First-principles data

amorphous Al₂O₃ with a surface fluorine density of 7.2 nm⁻², surface Al atom (bonded to F and 4 O, and to S of the adsorbate; 1.7 Å below the adsorbate-free surface's top heavy atom) beside intact adsorbed EtSH, at a coverage of 0.90/nm² / PBEsol ΔSCF on r2SCAN+rVV10 geometries (remark: its lab check passed, but had no case like this; one small patch, and a learned potential made the glass; the surface is metastable, as it has a lower form; a bond of the surface opens) / E_B(Al 2p3/2) − E_B(substrate Al 2p3/2) 0.34 eV
RuAl(110) (clean surface), surface Al atom (bonded to 6 Ru and 4 Al, and to Mg of the adsorbate; 0.1 Å below the adsorbate-free surface's top heavy atom) beside reacted MgCp2 (split into C5H5Mg (on Al and Ru) and C5H5 (on Ru)), at a coverage of 1.00/nm² / PBEsol ΔSCF on r2SCAN+rVV10 geometries (remark: its lab check passed, but had no case like this; other products may be lower) / E_B(Al 2p3/2) − E_B(substrate Al 2p3/2) 0.10 eV
(0001) surface of AlN with three fluorine atoms for every four outermost aluminum atoms, surface Al atom (bonded to 3 N, and to Cl of the adsorbate; 1.8 Å below the adsorbate-free surface's top heavy atom) beside reacted SiCl4 (split into Cl3Si (on F) and Cl (on Al)), at a coverage of 1.00/nm² / r2SCAN ΔSCF on r2SCAN+rVV10 geometries (remark: its lab check passed, but had no case like this; the slab has an unscreened polarization field; the slab's own field lowers the top's lines by roughly 0.55 eV against the substrate's; other products may be lower) / E_B(Al 2p3/2) − E_B(substrate Al 2p3/2) 0.59 eV / initial-state component of the Al 2p3/2 binding energy shift with respect to the substrate line 0.48 eV
NiAl(110) (clean surface), surface Al atom (bonded to 6 Ni and 4 Al, and to O of the adsorbate; level with the adsorbate-free surface's top heavy atom; one of 2 alike) beside intact adsorbed acetone, at a coverage of 1.08/nm² / r2SCAN ΔSCF on r2SCAN+rVV10 geometries (remark: its lab check passed, but had no case like this) / E_B(Al 2p3/2) − E_B(substrate Al 2p3/2) 0.43 eV / initial-state component of the Al 2p3/2 binding energy shift with respect to the substrate line 0.56 eV / Al 2p3/2 XPS shift due to final-state effects, measured from the substrate's own peak -0.13 eV